Crystal	Symmetry	Case	Functional	Average outward relaxation of the first-neighbor shell around the defect [Å]	Largest displacement magnitude among host-lattice atoms [Å]
ZrTa2HfN2	P4mm	neutral Ta-on-Hf antisite, 24-atom cell	PBEsol	-0.043	0.043
rock-salt PbTe	Fm-3m	neutral Pb vacancy, 32-atom cell	PBEsol	0.002	0.031
PdSe2	Pa-3	neutral Pd-on-Se antisite, 24-atom cell	r2SCAN	0.040	0.154
Ga₅AlP₄As₂	P3m1, trigonal	neutral arsenic on the gallium site (site 1 of 5), 36-atom cell	PBE	0.101	0.127
TaMoSe₄	P6̄m2, hexagonal	neutral vacant selenium site (next to 3 Ta), 24-atom cell	rev-vdW-DF2	0.200	0.380
ordered Cd₀.₅Zn₀.₅O	P3m1, trigonal	neutral vacant oxygen site (next to 1 Cd and 3 Zn), 36-atom cell	PBE	0.037	0.445
Al₅BN₆	R3, rhombohedral	neutral vacant aluminum site (site 2 of 3), 48-atom cell	PBEsol	0.194	0.286
ordered NiZnSb₀.₅As₀.₅	P4mm, tetragonal	neutral vacant antimony site, 24-atom cell	PBEsol	0.040	0.096
ordered Sn₀.₅Ge₀.₅Se₀.₈₇₅Te₀.₁₂₅	Pm, monoclinic	neutral vacant selenium site (site 7 of 7), 32-atom cell	rVV10	-0.123	0.795
Al5PAs3Sb	P1	neutral Al vacancy (next to 1 As, 2 P and 1 Sb), 30-atom cell	r2SCAN	-0.222	0.694
sinoite (Si₂N₂O)	-	neutral vacant nitrogen site, 30-atom cell	r2SCAN	-0.075	0.290
Mg6HgSn	P4/mmm	neutral Hg-on-Sn antisite, 32-atom cell	PBE	-0.028	0.041